CaCu in Pm-3m
functional: DFT-LDA
heat of formation: -0.02 eV/atom

CuPS in Pnma, #62
functional: r2SCAN meta-GGA
density: 4.05 g/cc
decomposition energy ΔE_d (compound minus competing phases): 3 meV/atom
atomisation energy per atom: 3.71 eV/atom
density of states at the Fermi level: 0.04 per eV per atom

Na2SO4 in C2, #5
functional: HSE06 hybrid DFT
total (electronic + ionic) dielectric constant: 6.5
experiment: Na2SO4 (Fddd): static permittivity 7.9 (298 K)

Y2SiI in R-3m, #166
functional: DFT (PBEsol)
electron-phonon resistivity at 300 K along the direction of highest conductivity: 22.90 μΩ·cm
ratio of the largest to the smallest principal resistivity: 3.66
phonon contribution to the electrical resistivity at 77 K (Ziman formula): 5.44 μΩ·cm
phonon-limited (1/ρ)(dρ/dT) at T = 300 K: 0.36 % per K
Drude transport lifetime τ_tr at T = 300 K: 12.5 fs
DFT-PBEsol intraband plasma frequency: 3.59 eV

BiKO2 in C2/c, #15
functional: DFT (PBEsol)
density: 6.20 g/cc

Ag3Cs4Cl3 in P321, #150, non-spin-polarized
functional: vdW-DF3-opt2
cell volume per atom: 37.6 Å3/atom

CrHfSi in Pnma, #62
functional: r2SCAN meta-GGA
cell volume per atom: 15.8 Å3/atom

KCN2H in Cm, #8
functional: r2SCAN meta-GGA
density: 1.61 g/cc
decomposition energy ΔE_d (compound minus competing phases): 43 meV/atom
atomisation energy per atom: 4.43 eV/atom

KBiI4O12 in P2_12_12, #18
functional: HSE06 hybrid DFT
theoretical minimum direct energy gap: 4.10 eV
theoretical E_g (with SOC): 3.68 eV

LaKO2 in P4/nmm, #129
functional: HSE06 hybrid DFT
theoretical minimum direct energy gap: 3.78 eV
density: 3.88 g/cc
experiment: LaKO2 (α-NaFeO2 type, R-3m): density 4.72 g/cm³ (X-ray density)

ZnAg2Mg in P4/mmm, #123
functional: r2SCAN meta-GGA
magnetic moment per atom: 0.00 μB per atom

Nb3GeC in Cmcm, #63
functional: r2SCAN meta-GGA
width of the photon-energy range with indefinite permittivity: 0.00 eV
C*_ab: 4
L* colour parameter: 78
a* (redness/greenness): 1
b* value: 4
minimum plasma energy over polarizations: 2.79 eV

CsBrF2 in P4/mmm, #123
functional: HSE06 hybrid DFT
heat of formation: -1.77 eV/atom

NaSbSe2 in C2/c, #15
functional: r2SCAN meta-GGA
effective hole mass m_h* along the direction of largest mass: 0.84 m_0
VB1–VB2 splitting at the VBM: 0.67 eV
minimum energy separation to the next conduction band for states near the CBM: 0.00 eV
smallest energy separation to the next band among states near the valence band maximum: 0.60 eV
maximum electron or hole effective mass over all directions: 4.70 m_0

Mo2ThSi2C in P4/mmm, #123
functional: r2SCAN meta-GGA
density: 8.51 g/cc
atomisation energy per atom: 6.24 eV/atom
density of states at the Fermi level: 0.412 per eV per atom

CaNiN in P-6m2
functional: r2SCAN meta-GGA
heat of formation: -0.60 eV/atom